[PET-OMat-S (machine-learned potential)] Pt3PdSi4 [Pm, no. 6], nickel replacing platinum (site 2 of 3), on 1 of 12 sublattice sites: substitutional energy = 0.44 eV